Calculated properties

formula, space group, method, result
Sr-Mg-Au compound Sr₃Mg₇Au₄, C2/m, r²SCAN, unscreened free-carrier plasma energy ħω_p 4.02 eV; lowest of the three principal unscreened plasma energies 3.06 eV; lowest bulk plasmon energy 9.06 eV; localized surface plasmon resonance quality factor −ε1/ε2 at 633 nm 1.3; solar energy absorption of an opaque layer 24 %; T_lum (film thickness 10 nm) 36 %
CaScZn2, P4/mmm, r²SCAN, size of the Sc NMR quadrupolar coupling CQ 4.28 MHz; highest-frequency Sc NQR line 0.916 MHz; electric field gradient Vzz at Zn 3.31 ×10²¹ V/m²; EFG asymmetry parameter η at the Zn site 0.75; size of the Zn NMR quadrupolar coupling CQ 9.76 MHz; highest-frequency Zn NQR line 2.69 MHz
Sr3Pd2Zn4, C2/m, r²SCAN, stiffness coefficient c11 64.8 GPa; stiffness coefficient c12 41.7 GPa; stiffness coefficient c13 30.8 GPa; stiffness coefficient c22 81.5 GPa; stiffness coefficient c23 40.8 GPa; stiffness coefficient c33 70.3 GPa
H₆K₂O₁₀SeTe, C2/c, r²SCAN, avg. Bader vol. (K) 20.7 Å3; avg. Bader vol. (H) 1.6 Å3; avg. Bader vol. (Te) 8.4 Å3; avg. Bader vol. (Se) 8.6 Å3; avg. Bader vol. (O) 17.5 Å3
copper scandium fluoride CuScF₅, C2/c, r²SCAN+U, number of 3d electrons per copper atom in filled states 9.1; band center ε_3d − E_VBM of occupied Cu states -2.55 eV; number of 3d electrons per scandium atom in filled states 1.0; band center ε_3d − E_VBM of occupied Sc states -3.10 eV; number of 2p electrons per fluorine atom in filled states 5.6; band center ε_2p − E_VBM of occupied F states -2.60 eV
Ca-Mg-Zn compound CaMgZn₁₁, C2/m, r²SCAN, unscreened free-carrier plasma energy ħω_p 5.83 eV; lowest of the three principal unscreened plasma energies 5.19 eV; lowest bulk plasmon energy 11.63 eV; localized surface plasmon resonance quality factor −ε1/ε2 at 633 nm 0.78; solar energy absorption of an opaque layer 23 %; T_lum (film thickness 10 nm) 13 %
GdRu2Al10, Cmcm, r²SCAN, log-log slope of magnetic moment versus volume 0.11; bulk modulus B 122 GPa
Co-Ir-Ga compound CoIrGa₂, Fm-3m, r²SCAN, absorption cross section per unit volume of a small sphere in water from 400 to 700 nm 17 μm²/μm³; absorption cross section per unit volume of a small sphere in water from 700 to 1350 nm 5.5 μm²/μm³
C4H10O, P1, r²SCAN+rVV10 shifted to the HSE06 gap, "E_onset (direct absorption, α = 1/μm) 7.70 eV; calculated onset energy in excess of the band gap Eg 0.02 eV; E_onset (direct absorption, α = 10/μm) 8.84 eV; direct absorption coefficient at 589 nm 0.00 per μm; photovoltaic efficiency limit of a 0.5 μm film from direct optical transitions 0.0 %"
Np-Rh-In compound Np₂Rh₂In, P4/mbm, r²SCAN, number of 6d electrons per neptunium atom in filled states 2.4; occupied Np 6d band centre relative to EF -2.63 eV; number of 5f electrons per neptunium atom in filled states 4.1; occupied Np 5f band centre relative to EF -0.88 eV; number of 4d electrons per rhodium atom in filled states 8.3; occupied Rh 4d band centre relative to EF -2.66 eV
Mg-Co-Ni compound MgCoNi, Amm2, r²SCAN, plasma frequency 4.76 eV; root-mean-square Fermi velocity 4.35 ×10⁵ m/s; interconnect figure of merit ρλ 11.2 ×10⁻¹⁶ Ω m²; min. plasma freq. 4.48 eV; largest intraband plasma frequency 4.94 eV; electrical resistivity times electron mean free path (ρ·λ) for transport along the best axis 9.79 ×10⁻¹⁶ Ω m²
barium tantalum oxide Ba₄Ta₂O₉, C2/c, r²SCAN, hole effective mass at 2° from the normal to the bc plane 2.3 mₑ; effective hole mass parallel to b 3.0 mₑ; effective hole mass along a direction tilted 2° from the c axis 12 mₑ
Ba2AuZn6Al, C2/m, r²SCAN, "resistivity × MFP, worst axis 35.2 ×10⁻¹⁶ Ω m²"
manganese neptunium nitride MnNp₂N₃, Immm, r²SCAN, average Bader charge of Mn 0.98 e; average Bader charge of Np 1.93 e; average Bader charge of N -1.61 e
zinc uranium oxide ZnUO₄, Cmmm, r²SCAN, electron effective mass 10.00 mₑ
calcium palladium platinum phosphide Ca₂Pd₂Pt₄P, I4/mmm, r²SCAN, plasma frequency 3.10 eV; root-mean-square Fermi velocity 3.53 ×10⁵ m/s; interconnect figure of merit ρλ 21.1 ×10⁻¹⁶ Ω m²; min. plasma freq. 2.98 eV; largest intraband plasma frequency 3.16 eV; electrical resistivity times electron mean free path (ρ·λ) for transport along the best axis 20.0 ×10⁻¹⁶ Ω m²